We ran optB88-vdW//rev-vdW-DF2 on the H-transfer step from adsorbed SiH₃OH to the Ru(101̄1) surface, SiH₃OH* → SiH₂OH* + H* (remark: the same calculation in rev-vdW-DF2 missed its lab check; it probably has a faster way to split; no saddle, as the path falls straight to the products; a reactant or product has no intact minimum; further bonds break past the saddle) and found that its energy of the proposed path's top relative to the gas-phase reactant is -2.50 eV.

When Os on Ga's site in InGaZnO4 (P2/m) (Ga and Zn ordered in rows, charge +2, spin 1/2, about Cs symmetry, nucleus: Os with 5 O at 1.82 to 2.06 Å, part of the defect and with the most spin) is calculated with hybrid DFT (HSE06) (remark: transition-metal guests' couplings missed their lab check; much of the isotropic part may be the PAW potential's error; the PAW potential made test molecules' isotropic parts too large; the orbital term is left out, and may be large; the isotropic part lacks core polarization; in a test radical the isotropic part was over 25% off the all-electron value), the isotropic ¹⁸⁹Os hyperfine coupling a is -333 MHz.

We ran r2SCAN+rVV10 on rescaled r2SCAN geometries on interstitial He in Cu (Fm-3m) (most stable site, He taken from He gas) (remark: not checked against measurements) and found that its solution energy (without zero-point energy) is 4.26 eV and its solution energy (with zero-point energy from r2SCAN) is 4.35 eV.

We ran rev-vdW-DF2//r2SCAN+rVV10 on bis(tert-butylimido)bis(dimethylamido)molybdenum adsorbed on a full inhibitor layer of (dimethylamino)trimethylsilane (bound by SiMe3(NMe2) → SiC5H14N* + ½ H2; 2.0 per nm²) on bare Mo(110) slab (A = 1.54 nm² per cell) (remark: not checked against measurements; includes a rearrangement of the surface; the inhibitors move aside, over an unknown barrier) and found that its molecular adsorption energy (negative if bound) is -1.08 eV.

We ran DFT (LDA) on perovskite SrHfO₃ with 2 substitutional N_O and 1 V_O in 8 formula units (zero-stress geometry in P1, lowest-energy atomic arrangement found, axes chosen so that apc ≤ bpc ≤ cpc) (remark: the same calculation in r2SCAN+rVV10 missed its lab check) and found that its soft-mode frequency along a is 193 cm-1, its soft-mode frequency along b is 93 cm-1, its soft-mode frequency along c is 40 cm-1, its soft-mode share of the ionic permittivity along a is 0.09, its soft-mode share of the ionic permittivity along b is 0.11 and its soft-mode share of the ionic permittivity along c is 0.12.

We ran PBEsol on r2SCAN+rVV10 geometries on (0001)-oriented wurtzite AlN between shorted (110)-oriented tungsten electrodes (thickness 6 cation planes, bcc-W strained in plane to the ferroelectric, atomically sharp interfaces, monodomain) (remark: the same calculation in r2SCAN+rVV10 missed its lab check; the film is so thin that its interfaces distort its middle; includes any change in the interface's bonding) and found that its change in the electron barrier on polarization switching (pointing away from the electrode minus toward it) is -0.84 eV.

When the reaction BCl₂(OH)(g) → BCl₂(g) + OH(g) is calculated with B2GP-PLYP-D3(BJ)//ωB97X-D3(BJ) (remark: not checked against measurements), the bond dissociation energy at 0 K is 6.24 eV.

When near-interface V_N, Si₃N₄ on the polar faces of GaN (5.3 Å into the amorphous Si3N4 from interface 2, the N face, (000-1), of GaN against Si3N4, total charge +2, reaction: H in the N vacancy → the vacancy + H on a nearby anion) is calculated with DFT (r2SCAN) (remark: one path at one site in one model; a route with other bond changes is lower; only H's modes are counted; not checked against measurements), the zero-point correction to the forward barrier (with hydrogen) is -0.059 eV, the zero-point correction to the forward barrier (with deuterium) is -0.042 eV, the zero-point correction to the reverse barrier (with hydrogen) is -0.157 eV, the zero-point correction to the reverse barrier (with deuterium) is -0.111 eV, the zero-point correction to the reaction energy (with hydrogen) is 0.098 eV and the zero-point correction to the reaction energy (with deuterium) is 0.069 eV.

We ran transition-state theory on optB88-vdW//r2SCAN+rVV10 on the reaction Mo(MeCp)(CO)2(NO) → O* + C8H7MoNO2* (Mo(MeCp)(CO)2(NO) = dicarbonyl(methylcyclopentadienyl)(nitrosyl)molybdenum) at a full inhibitor layer of (dimethylamino)trimethylsilane (bound by SiMe3(NMe2) → SiC5H14N* + ½ H2; 2.0 per nm²) on bare W(110) (1.48 nm² cell, gas at 10 Pa) (remark: not checked against measurements; from a constrained structure, not a true saddle; the inhibitors move aside, over an unknown barrier; the top may be a constrained point on the way into the layer; with estimated vibrations) and found that its log10 of the rate constant of the reaction from the adsorbed state in s⁻¹ (250 °C) is 3.3.

When the gas-phase reaction Rh(C5Me5)(CO)2 → Rh(C5Me5)(CO) + CO is calculated with a collision-limit estimate on ωB97M-V//PBE0-D3(BJ) (remark: not checked against measurements; a ground state's spin is unsure), the log10 of an upper bound on the high-pressure rate constant in s⁻¹ (200 °C) is -4.7, the log10 of an upper bound on the high-pressure rate constant in s⁻¹ (300 °C) is -0.7 and the log10 of an upper bound on the high-pressure rate constant in s⁻¹ (400 °C) is 2.1.

We ran DFT (LDA) on wurtzite ZnO with 66.7% Mg on the cation sublattice (Mg₃₂Zn₁₆O₄₈ SQS (one configuration), (0001) film strained biaxially by +2%, homogeneous +P to -P or reverse switching through the layered hexagonal structure) (remark: the same calculation in r2SCAN+rVV10 missed its lab check; real films switch at far lower fields) and found that its intrinsic coercive field from the path's steepest slope (forward) is 6.0 MV/cm and its intrinsic coercive field from the path's steepest slope (backward) is 6.1 MV/cm.

When gaseous TaO2(OH) (name: hydroxodioxotantalum) is calculated with ωB97M-V//ωB97X-D3(BJ) (remark: not checked against measurements), the vertical ionization energy is 10.37 eV, the adiabatic ionization energy is 9.94 eV, the vertical electron affinity is 2.23 eV, the adiabatic electron affinity is 2.35 eV and the anion vertical detachment energy is 2.55 eV.

We ran LAK on r2SCAN geometries on an O atom (bonded to 3 In; 3.71 Å from the defect) at an O vacancy holding one H (charge -1; as H on metal; the missing O was bonded to 1 In and 2 Ga; nearest metals Zn at 1.7 Å, In at 1.8 Å, In at 2.3 Å, In at 2.4 Å and Ga at 3.5 Å) in amorphous oxide with a metal composition of In:Ga:Zn = 4:1:1 (remark: such values missed their lab check; a learned potential made the glass; metals trap two of the electrons, and in HSE06 such forms are almost never as stable as charge +1) and found that its quadrupole coupling C_Q of ¹⁷O is 4.99 MHz.

When gaseous AlH3(PMe3) (name: trihydrido(trimethylphosphine)aluminium) is calculated with B2GP-PLYP-D3(BJ)//ωB97X-D3(BJ) (remark: not checked against measurements), the vertical ionization energy is 9.64 eV and the adiabatic ionization energy (the cation is in loosely held pieces) is 7.70 eV.

When the gas-phase reaction GaF2Cl → GaFCl + F is calculated with a collision-limit estimate on ωB97M-V//PBE0-D3(BJ) (remark: not checked against measurements), the log10 of an upper bound on the high-pressure rate constant in s⁻¹ (200 °C) is -37.6, the log10 of an upper bound on the high-pressure rate constant in s⁻¹ (300 °C) is -28.0 and the log10 of an upper bound on the high-pressure rate constant in s⁻¹ (400 °C) is -21.3.

We ran RPBE on rescaled r2SCAN geometries on an isolated 2.32 nm thick (110) slab of Ir (iridium) (#225) (17 monolayers, 300 K, transport along [001]) (remark: not checked against measurements) and found that its ballistic conductance per width (Fermi level shifted by -0.2 eV) is 34.3 G₀/nm, its ballistic conductance per width (Fermi level shifted by -0.1 eV) is 36.3 G₀/nm, its ballistic conductance per width (Fermi level shifted by +0.1 eV) is 39.5 G₀/nm and its ballistic conductance per width (Fermi level shifted by +0.2 eV) is 41.0 G₀/nm.

We ran ωB97M-V/C-PCM//B3LYP-D4 on the formation of SiF(OH)(SiH₃)(SnH₃) and SiH₄ from HF and Si(OH)(SiH₃)₂(SnH₃) in aqueous solution (1 mol dm⁻³ in pure water, undissociated forms, no explicit solvent) (remark: checked against only a few measurements) and found that its Gibbs energy of reaction at 25 °C is -132.3 kJ/mol.

We ran PBEsol on r2SCAN geometries on the I2 stacking fault on (0001) in BN (boron nitride) (#186) and found that its fault energy is -212 mJ/m².

When a 6-layer WS₂ slab with the stacking sequence AbA BcB CaC AbA BcB CaC (stacking order: bottom → top, anions: uppercase) is calculated with HSE06 on r2SCAN+rVV10 geometries (remark: not checked against measurements), the valence band maximum relative to the vacuum above (at Γ) is -5.600 eV, the share of the valence band maximum on layer 1 from the bottom is 0.00 %, the share of the valence band maximum on layer 2 from the bottom is 3 %, the share of the valence band maximum on layer 3 from the bottom is 14 %, the share of the valence band maximum on layer 4 from the bottom is 32 % and the share of the valence band maximum on layer 5 from the bottom is 38 %.

When a surface Si atom (bonded to 3 Si, and to Hf of the adsorbate; 0.3 Å above the adsorbate-free surface's top heavy atom) beside reacted HfCl4 (split into Cl3Hf (on Si) and Cl (on Si)) on bare Si(111), with adatoms and rest atoms (2×2) (coverage 0.65 per nm²) is calculated with r2SCAN ΔSCF on r2SCAN+rVV10 geometries (remark: its lab check passed, but had no case like this; the real surface's full reconstruction is left out; other products may be lower), the core-level Si 2p3/2 binding energy (from the vacuum level of the adsorbate-free surface, calibrated to one measured line) is 104.43 eV, the core-level Si 2p3/2 binding-energy shift (relative to the substrate's own line) is 0.35 eV, the initial-state part of the Si 2p3/2 shift (relative to the substrate's own line) is 0.44 eV and the final-state (screening) part of the Si 2p3/2 shift (relative to the substrate's own line) is -0.09 eV.

When H-covered NiSi(111) surface with Ni/Si termination (atomic H adlayer) (in-plane cell area 1.16 nm²) is calculated with optB88-vdW//rev-vdW-DF2 (remark: not checked against measurements), the mean formation energy per adsorbate (18.1 per nm², against H2(g)) is -0.03 eV.

When an O atom (bonded to 4 Zn; 3.43 Å from the defect) at an O vacancy holding one H (charge +1; as H on metal; the missing O was bonded to 1 In and 3 Zn; nearest metals Zn at 1.9 Å, In at 2.1 Å, Zn at 2.3 Å, Zn at 2.8 Å and Zn at 3.2 Å) in amorphous In-Zn oxide (In:Zn = 1:3) is calculated with DFT (r2SCAN) (remark: such values missed their lab check; a learned potential made the glass), the quadrupole coupling C_Q of ¹⁷O is -1.76 MHz and the field-gradient asymmetry η is 0.80.

We ran PBEsol ΔSCF on r2SCAN+rVV10 geometries on an Al atom (bonded to 2 C and Cl, and to N of the surface) of intact adsorbed AlMe2Cl on β-Si3N4(0001) with 6.0 NH2 and 6.0 NH per nm² (coverage 0.67 per nm²) (remark: not checked against measurements) and found that its core-level Al 2p3/2 binding-energy shift (relative to Al bonded to 2 C and Cl in gaseous AlMe2Cl) is -3.46 eV.

When an O atom (bonded to 1 In, 2 Ga and 1 Zn; 2.83 Å from the defect) at interstitial H (charge -1; as H on metal; nearest metals Ga at 1.6 Å, Zn at 2.0 Å, Zn at 2.1 Å, Zn at 3.2 Å and Zn at 3.3 Å) in amorphous oxide with a metal composition of In:Ga:Zn = 1:3:6 is calculated with LAK on r2SCAN geometries (remark: such values missed their lab check; a learned potential made the glass; usually not the lowest form at this charge), the quadrupole coupling C_Q of ¹⁷O is 3.01 MHz.

We ran r2SCAN+rVV10 on the reaction SiMe2(nBu)(NMe2) → SiC8H21N(H)* (in which the surface's O-H bond parts, with what it took from the surface in brackets; SiMe2(nBu)(NMe2) = butyl(dimethylamino)dimethylsilane) on amorphous SiO2 with 4.1 OH per nm² (1.45 nm² cell) (remark: one patch of a glass that a learned potential made; the saddle may be that of another motion; the slab has a lower form) and found that its Bader charge of the reacting O atom at the transition state is -1.49 e, its Bader charge of the reacting H atom at the transition state is 0.66 e and its Bader charge of the reacting N atom at the transition state is -1.52 e.

When the gas-phase dissociation Al(nPr)Cl⁻ → Al(nPr) + Cl⁻ is calculated with ωB97M-V//ωB97X-D3(BJ) (remark: not checked against measurements), the dissociation energy at 0 K is 1.61 eV.

When gaseous CH2CCN is calculated with ωB97M-V//ωB97X-D3(BJ) (remark: not checked against measurements), the adiabatic ionization energy is 9.19 eV.

When an added F atom (bonded to 2 Al at 1.76 to 1.98 Å with an angle of 113°; 4.2 Å into the amorphous Al2O3 from the interface) at an O vacancy with added 2 F (charge 0; 5.6 Å into the amorphous Al2O3 from the interface) in a stack of amorphous InGaZnO₄ with an amorphous Al₂O₃ overlayer is calculated with PBEsol ΔSCF on HSE06 geometries (remark: atoms' shifts narrowly missed their lab check; one small model of the interface), the core-level F 1s binding energy (from the valence band maximum of amorphous InGaZnO4, calibrated to one measured line) is 684.26 eV.

When Au at an interstitial site (Auᵢ) in ZrO₂ (zirconia) (#29) is calculated with DFT (r2SCAN), the Bader charge of the Au atom (defect charge +4) is 1.22 e, the Bader charge of the Au atom (defect charge +3) is 1.02 e and the Bader charge of the Au atom (defect charge +1) is 0.37 e.

We ran r2SCAN+rVV10 on SiMe3(OMe) adsorbed on amorphous Al2O3 with 7.2 OH per nm² (adsorbed as the whole molecule, 0.90 per square nanometre) (remark: not checked against measurements; one small patch, and a learned potential made the glass; the surface is metastable, as it has a lower form) and found that its adsorption energy (negative if bound) is -1.19 eV.

When the gas-phase dissociative electron attachment e⁻ + Rh(C5Me5)(cod) → Rh(C5Me5)⁻ + cod (cod: 1,5-cyclooctadiene) is calculated with PBE0-D3(BJ)//ωB97X-D3(BJ) (remark: not checked against measurements), the thermochemical threshold energy at 0 K is 3.23 eV.

We ran transition-state theory on PBEsol with r2SCAN+rVV10's prefactor on a single Mo adatom on Ta(110) with Zn in a quarter of its top layer (remark: not checked against measurements; the added element's arrangement is assumed) and found that its rate per path of hopping in the easiest direction (25 °C) is 4.1e-09 s⁻¹, its rate per path of hopping in the easiest direction (100 °C) is 7.5e-05 s⁻¹, its rate per path of hopping in the easiest direction (250 °C) is 5.5 s⁻¹ and its rate per path of hopping in the easiest direction (400 °C) is 2700 s⁻¹.